ThAsSe (space group P4/nmm) by PBEsol → formation energy from the elements -1.5 eV per atom
Mg₁₄SiPb (space group Amm2) by SevenNet-l3i5 (machine-learned potential) → bulk modulus B 37 GPa
titanium orthosilicate (space group P2), [001] axis strained uniaxially by -3% by PBEsol → volume 15 Å3/atom
La₂Co₂AlAs (space group P4mm), (001) in-plane biaxial strain of +1.5% by PBE → volume 21 Å3/atom